Simulation summary

| crystal | case | method | remark | result |
|---|---|---|---|---|
| P solute at the fcc Ir Σ3 (112)[1-10] STGB | at interstitial sites, 5.52 atoms nm⁻² of solute | PBEsol + spin-orbit coupling + Landauer transport | the same calculation in r2SCAN missed its lab check on pure metals' clean boundaries; the solute changed the boundary's structure; may not be converged | specific resistance added to the clean boundary's 0.102 fΩ m²; specific resistance 0.703 fΩ m²; mean electron reflection probability 57.2 %; Landauer conductance per area 0.8137 ×10¹⁵ S/m² |
| a-HfO2 functionalized with OH at 6.7 groups/nm² | surface O atom (bonded to Hf, and to C of the adsorbate; accepting an H bond from O; 1.7 Å below the adsorbate-free surface's top heavy atom) beside intact adsorbed CF3COOH, adsorption density 0.84 nm⁻² | PBEsol ΔSCF on r2SCAN+rVV10 geometries | its lab check passed, but had no case like this; one small patch, and a learned potential made the glass; at best metastable, as a reacted form is lower; a bond of the surface opens | core-level O 1s binding energy (from the vacuum level of the adsorbate-free surface, calibrated to one measured line) 536.18 eV; core-level O 1s binding-energy shift (relative to the substrate's own line) 1.66 eV |
| solid Al(C4H11N)(Me)Cl2 (C4H11N has SMILES CC(C)(C)N) | crystal of discrete molecules, P212121, 4 f.u. per primitive cell | PBE0-D4//rev-vdW-DF2 | the same calculation in rev-vdW-DF2 missed its lab check on differences between like compounds | static sublimation energy (no vibrations) 105.7 kJ/mol; sublimation enthalpy at 298 K 100.7 kJ/mol; D4 dispersion part of the static sublimation energy 76.5 kJ/mol |
| wurtzite AlN with B on 4.17% of the cation sites and La on 4.17% of the cation sites | stress-free, one quasi-random Al44B2La2N48 cell | r2SCAN | - | longitudinal sound speed along c at open circuit 10.50 km/s |
| elemental silicon-I | gold-boron pair (Au_Si–B_Si), charge +1, spin 1/2, about C3v symmetry, nucleus: Si with 4 Si at 2.35 to 2.38 Å, 6.2 Å from the atom with the most spin, mean of 3 alike | PBEsol on HSE06 geometries | sensitive to the k-mesh | net spin on the atom (in its Voronoi cell) 0.024 electrons |
| Si40C44H60 model of a-SiC:H at 42 at% H | reaction Si-H + HF → Si-F + H2 of one molecule with one Si-H bond, a single 1.51 Å bond taken as typical, Si under attack has 1 Si–H and 3 Si–C bonds, leaving H is bonded to 1 Si | PBE0-D3(BJ) on r2SCAN+rVV10 geometries | the same calculation in r2SCAN+rVV10 missed its lab check on reaction energies; the glass is a bond-switching model | reaction energy (from the free gas and the empty glass, with the by-product removed to the gas, negative if favourable) -1.16 eV |
| gas-phase ion-pair formation e⁻ + AsMe2(NHMe) → AsMe(NHMe)⁺ + CH3⁻ + e⁻ | - | PBE0-D3(BJ)//ωB97X-D3(BJ) | not checked against measurements | thermochemical threshold energy at 0 K 9.19 eV |
| cyclo[C(CH(CH3)2)CH2CH2CH(CH3)CHCH](ads) → cyclo[C(CH(CH3)2)CH2CH2C(CH3)CHCH](ads) + H(ads) on Ru(10-11) | - | harmonic transition-state theory on r2SCAN+rVV10//rev-vdW-DF2 | the same calculation in rev-vdW-DF2 missed its lab check on barriers | log10 of the forward rate constant in s⁻¹ (200 °C) 12.7; log10 of the forward rate constant in s⁻¹ (300 °C) 12.9; log10 of the forward rate constant in s⁻¹ (400 °C) 13.0; log10 of the backward rate constant in s⁻¹ (300 °C, per site at unit coverages) 6.1 |
| clean (111) surface of aluminum | Cl atom (in Cl3Si; bonded to Si; one of 2 alike) of reacted SiCl4 (split into Cl3Si (on Al) and Cl (on Al)), adsorption density 0.91 nm⁻² | r2SCAN on r2SCAN+rVV10 geometries | other products may be lower | Bader charge of Cl (ground state) -0.74 e; Bader charge of Cl (with the core hole, counting its charge) -0.06 e; adsorbate's gain of Bader electrons with the core hole (which overstates the charge transfer) 0.50 |
| Nb,N-codoped t-Hf0.5Zr0.5O2 (P42/nmc) with 6.25% Nb on the cation sublattice and 3.12% N on the anion sublattice | fully relaxed, single Hf15Zr15Nb2O62N2 SQS | r2SCAN | the same calculation in r2SCAN+rVV10 missed its lab check; the tetragonal cell has distorted in this method | energy relative to the polar Pca21 phase 44.5 meV per formula unit |
| TiO2 in the anatase structure with Ti-site substitution of 1 Zr per 8 f.u. | coherently strained (101) film, biaxial ε∥ = 0%, P-42m symmetry | r2SCAN+rVV10 | not checked against measurements | strain energy relative to the stress-free cell 0.0 meV per formula unit; mean in-plane stress (positive if tensile) 0.0 GPa |
| initially clean rutile TiO2(110) with 2.6 adsorbed HCl molecules per nm² | surface area of 1.15 nm² per cell | RPBE//r2SCAN+rVV10 | sensitive to the slab's thickness | shift of the vacuum level from the unmodified surface (against the potential deep in the slab) 0.48 eV |